Computed values

Task: estimate the r²SCAN+rVV10 result for triclinic C13H28N2O13 (P1, No. 1).
Answer: avg. Bader charge (C) 0.70 e, avg. Bader charge (H) 0.32 e, avg. Bader charge (O) -1.20 e and avg. Bader charge (N) -1.29 e

Task: estimate the DFT-r2SCAN result for trigonal SrGa2Ge2 (P-3m1, No. 164).
Answer: avg. Bader charge (Sr) 1.38 e, avg. Bader charge (Ga) 0.30 e and avg. Bader charge (Ge) -0.99 e

Q: What does r²SCAN+U give for triclinic Bi4MnFe3O12 (P1, No. 1)?
A: The avg. Bader charge (Bi) is 1.94 e, the avg. Bader charge (Mn) is 1.83 e, the avg. Bader charge (Fe) is 1.89 e and the avg. Bader charge (O) is -1.27 e.

Q: What does DFT-r2SCAN give for orthorhombic CaAu6In (Amm2, No. 38)?
A: The avg. Bader charge (Ca) is 1.43 e, the avg. Bader charge (Au) is -0.38 e and the avg. Bader charge (In) is 0.85 e.

Task: estimate the DFT-r2SCAN result for orthorhombic Y4PdC2 (Cmcm, No. 63).
Answer: avg. Bader charge (Y) 1.62 e, avg. Bader charge (Pd) -1.91 e and avg. Bader charge (C) -2.29 e

Q: What does r²SCAN+rVV10 give for orthorhombic KCuPaTe3 (Cmcm, No. 63)?
A: The avg. Bader charge (K) is 0.81 e, the avg. Bader charge (Cu) is 0.15 e, the avg. Bader charge (Pa) is 1.89 e and the avg. Bader charge (Te) is -0.95 e.

Q: What does DFT-r2SCAN give for fcc palladium?
A: The avg. Bader charge (Pd) is 0.00 e.

Q: What does DFT-r2SCAN give for tetragonal LaUCd2Sb2O2 (P4mm, No. 99)?
A: The avg. Bader charge (La) is 1.98 e, the avg. Bader charge (U) is 2.04 e, the avg. Bader charge (Cd) is 0.29 e, the avg. Bader charge (Sb) is -0.93 e and the avg. Bader charge (O) is -1.37 e.

Q: What does r²SCAN+rVV10 give for rhombohedral Y5BiSb4 (R-3m, No. 166)?
A: The avg. Bader charge (Y) is 1.73 e, the avg. Bader charge (Bi) is -1.66 e and the avg. Bader charge (Sb) is -1.75 e.

Q: What does DFT-r2SCAN give for rhombohedral SrMn4S8 (R-3m, No. 166)?
A: The avg. Bader charge (Sr) is 1.59 e, the avg. Bader charge (Mn) is 1.35 e and the avg. Bader charge (S) is -0.87 e.

Q: What does DFT-r2SCAN give for tetragonal TaMoNi14 (P4/mmm, No. 123)?
A: The avg. Bader charge (Ta) is 1.37 e, the avg. Bader charge (Mo) is 0.80 e and the avg. Bader charge (Ni) is -0.15 e.

Task: estimate the DFT-r2SCAN result for cubic Sr2RhNbO6 (Fm-3m, No. 225).
Answer: avg. Bader charge (Sr) 1.65 e, avg. Bader charge (Rh) 1.47 e, avg. Bader charge (Nb) 2.79 e and avg. Bader charge (O) -1.26 e

Q: What does r²SCAN+U+rVV10 give for triclinic MnAu2F8 (P-1, No. 2)?
A: The avg. Bader charge (Mn) is 2.06 e, the avg. Bader charge (Au) is 1.39 e and the avg. Bader charge (F) is -0.61 e.

Task: estimate the r²SCAN+rVV10 result for HgC4N2H4Cl2 (C2/m).
Answer: avg. Bader charge (Hg) 0.98 e, avg. Bader charge (C) 0.56 e, avg. Bader charge (N) -1.29 e, avg. Bader charge (H) 0.14 e and avg. Bader charge (Cl) -0.60 e

Task: estimate the DFT-r2SCAN result for tetragonal AuSc5Se4 (I4/m, No. 87).
Answer: avg. Bader charge (Au) -2.15 e, avg. Bader charge (Sc) 1.62 e and avg. Bader charge (Se) -1.49 e

Task: estimate the DFT-r2SCAN result for tetragonal ErMn2Si2 (I4/mmm, No. 139).
Answer: avg. Bader charge (Er) 1.60 e, avg. Bader charge (Mn) 0.13 e and avg. Bader charge (Si) -0.93 e